DFT results

Calculations on AgPdF4 in C2/m with PBEsol+DMFT yield a maximum PM-phase persistent d-shell moment of 1.578 μB and a largest equal-time local magnetic moment of any d shell of 1.718 μB.
Calculations on AlRu2Nb in Fm-3m with PBEsol+DMFT yield a maximum PM-phase persistent d-shell moment of 0.043 μB and a largest equal-time local magnetic moment of any d shell of 1.649 μB.
Calculations on Li4FeAs2 in Immm with PBEsol+DMFT yield a maximum PM-phase persistent d-shell moment of 3.913 μB and a largest equal-time local magnetic moment of any d shell of 3.962 μB.
With PBEsol+DMFT, we obtain for Mn3CdO4 in R-3m a maximum PM-phase persistent d-shell moment of 4.853 μB and a largest equal-time local magnetic moment of any d shell of 4.868 μB.
Calculations on CaV3O8 in P21/m with PBEsol+DMFT yield a maximum PM-phase persistent d-shell moment of 0.922 μB and a largest equal-time local magnetic moment of any d shell of 1.593 μB.
Calculations on TaW6Ru in P4/mmm with PBEsol+DMFT yield a maximum PM-phase persistent d-shell moment of 0.170 μB, a largest equal-time local magnetic moment of any d shell of 1.558 μB and a mass enhancement factor of 1.049.
Calculations on AgPt2Ni3 in Cm with PBEsol+DMFT yield a maximum PM-phase persistent d-shell moment of 0.470 μB, a largest equal-time local magnetic moment of any d shell of 1.058 μB and a mass enhancement factor of 2.173.
Calculations on NiCr5S8 in P2/m with PBEsol+DMFT yield a maximum PM-phase persistent d-shell moment of 3.297 μB and a largest equal-time local magnetic moment of any d shell of 3.516 μB.
With PBEsol+DMFT, we obtain for TiCo2Ge in Pm-3m a maximum PM-phase persistent d-shell moment of 0.412 μB, a largest equal-time local magnetic moment of any d shell of 1.598 μB and a mass enhancement factor of 1.639.
Calculations on FeCdGa5 in Ama2 with PBEsol+DMFT yield a maximum PM-phase persistent d-shell moment of 0.315 μB, a largest equal-time local magnetic moment of any d shell of 1.756 μB and a mass enhancement factor of 1.264.
With PBEsol+DMFT, we obtain for Pt7Mn in I4/mmm (+1.5% [110] uniaxial strain, lateral dimensions fixed) a maximum PM-phase persistent d-shell moment of 3.966 μB and a largest equal-time local magnetic moment of any d shell of 4.069 μB.
With PBEsol+DMFT, we obtain for SnPd3 in Fm-3m a maximum PM-phase persistent d-shell moment of 0.012 μB, a largest equal-time local magnetic moment of any d shell of 0.674 μB and a mass enhancement factor of 1.031.
With PBEsol+DMFT, we obtain for VGaO2 in R-3m a maximum PM-phase persistent d-shell moment of 1.008 μB, a largest equal-time local magnetic moment of any d shell of 1.885 μB and a mass enhancement factor of 2.473.
Calculations on SnVS3Se in Ima2 with PBEsol+DMFT yield a maximum PM-phase persistent d-shell moment of 0.822 μB, a largest equal-time local magnetic moment of any d shell of 1.914 μB and a mass enhancement factor of 1.726.
Calculations on Al3Cr4Hf in P4/mmm with PBEsol+DMFT yield a maximum PM-phase persistent d-shell moment of 2.786 μB and a largest equal-time local magnetic moment of any d shell of 3.205 μB.
Calculations on BaFeNiP2O8 in R3 with PBEsol+DMFT yield a maximum PM-phase persistent d-shell moment of 3.838 μB and a largest equal-time local magnetic moment of any d shell of 3.858 μB.
Calculations on manganese aluminum in Pm-3m with PBEsol+DMFT yield a maximum PM-phase persistent d-shell moment of 1.969 μB, a largest equal-time local magnetic moment of any d shell of 2.573 μB and a mass enhancement factor of 4.317.
With PBEsol+DMFT, we obtain for Ga10NiLa2 in I4/mmm (under biaxial strain of +3% in the (100) plane) a maximum PM-phase persistent d-shell moment of 0.041 μB, a largest equal-time local magnetic moment of any d shell of 0.984 μB and a mass enhancement factor of 1.039.
Calculations on Al3Ru in P63/mmc with PBEsol+DMFT yield a maximum PM-phase persistent d-shell moment of 0.061 μB, a largest equal-time local magnetic moment of any d shell of 1.357 μB and a mass enhancement factor of 1.053.
Calculations on NiCu3Te4 in P-43m (in the unit cell of Cu3ZnTe4) with PBEsol+DMFT yield a maximum PM-phase persistent d-shell moment of 0.155 μB, a largest equal-time local magnetic moment of any d shell of 1.041 μB and a mass enhancement factor of 1.196.
Calculations on Co7Au in Fm-3m (on the lattice of Co7Cu) with PBEsol+DMFT yield a maximum PM-phase persistent d-shell moment of 0.830 μB, a largest equal-time local magnetic moment of any d shell of 1.653 μB and a mass enhancement factor of 2.345.
Calculations on TaCr4Al3 in P4/mmm with PBEsol+DMFT yield a maximum PM-phase persistent d-shell moment of 3.049 μB and a largest equal-time local magnetic moment of any d shell of 3.395 μB.
Calculations on Nb4CrOsB4 in P4/m with PBEsol+DMFT yield a maximum PM-phase persistent d-shell moment of 0.089 μB, a largest equal-time local magnetic moment of any d shell of 1.805 μB and a mass enhancement factor of 1.076.
With PBEsol+DMFT, we obtain for CoPSe in P21/c a maximum PM-phase persistent d-shell moment of 0.000 μB and a largest equal-time local magnetic moment of any d shell of 1.310 μB.
With PBEsol+DMFT, we obtain for Al3Co3MoW in Pmm2 a maximum PM-phase persistent d-shell moment of 0.983 μB, a largest equal-time local magnetic moment of any d shell of 1.780 μB and a mass enhancement factor of 2.045.
Calculations on W8V3Ti in P-4m2 with PBEsol+DMFT yield a maximum PM-phase persistent d-shell moment of 0.792 μB, a largest equal-time local magnetic moment of any d shell of 2.071 μB and a mass enhancement factor of 1.354.
Calculations on Mn2Zn2N in P4/mmm with PBEsol+DMFT yield a maximum PM-phase persistent d-shell moment of 3.450 μB and a largest equal-time local magnetic moment of any d shell of 3.570 μB.
With PBEsol+DMFT, we obtain for Mo2WSe6 in P-6m2 (under biaxial strain of -1.5% in the (0001) plane) a maximum PM-phase persistent d-shell moment of 0.057 μB and a largest equal-time local magnetic moment of any d shell of 1.744 μB.
With PBEsol+DMFT, we obtain for W7Ti2 in P-3m1 (under uniaxial strain of +1.2% in the [1-100] direction) a maximum PM-phase persistent d-shell moment of 0.095 μB, a largest equal-time local magnetic moment of any d shell of 1.587 μB and a mass enhancement factor of 1.040.
Calculations on TiVSe3Te in Pm with PBEsol+DMFT yield a maximum PM-phase persistent d-shell moment of 1.116 μB, a largest equal-time local magnetic moment of any d shell of 2.074 μB and a mass enhancement factor of 1.944.
Calculations on Al4NiY2Ge2 in I4/mmm (under biaxial strain of -3.6% in the (110) plane) with PBEsol+DMFT yield a maximum PM-phase persistent d-shell moment of 0.014 μB, a largest equal-time local magnetic moment of any d shell of 0.948 μB and a mass enhancement factor of 1.012.
With PBEsol+DMFT, we obtain for Co2PdPtMn8 in C2/m (on the lattice of Co2PdPtNi8) a maximum PM-phase persistent d-shell moment of 1.370 μB, a largest equal-time local magnetic moment of any d shell of 2.468 μB and a mass enhancement factor of 2.712.